| Crystal | Space group | System | Method | Result |
|---|---|---|---|---|
| Ag$_3$Ca$_2$BaO$_6$ | C2/m | - | LDA | density of states within about 0.4 eV of the Fermi energy 0.178 states/eV per atom |
| (100)-oriented Ga$_5$Co$_2$La surface | Immm | film 4.0 angstroms in thickness | BEEF-vdW | E$_{vac}$ − E$_F$ 3.98 eV |
| RhSr$_2$ | Fm-3m | - | SCAN+rVV10 | density of states within about 0.2 eV of the Fermi energy 0.950 states/eV per atom; mean Fermi speed 3.342 10⁵ m/s |
| Ni$_2$LiP$_2$ | I4/mmm | Mg on the Li site ($\mathrm{Mg_{Li}}$), substituted fraction x = 1/5 | GGA-PBEsol | energy of substitution 0.12 eV |
| cesium potassium zinc antimonide Cs₂K₂ZnSb₂ | R3̄m, rhombohedral | - | PBE0 | calculated max. energy gap near E$_F$ 2.147 eV; calculated gap between the highest occupied and lowest unoccupied levels 2.147 eV |
| Re$_2$Mo$_3$S$_7$Te$_3$ | Cm | - | LDA | calculated electronic band gap 0.00 eV |
| Cd5S4Se | R-3m | (11-20) surface, 5.8 Å film | MACE-MPA-0 (machine-learned potential) | surface energy γ 0.56 J/m2 |
| (100)-oriented In$_3$P$_2$As surface | C2 | film 6.3 angstroms in thickness | r2SCAN+D3(BJ) | calculated electronic band gap 0.88 eV |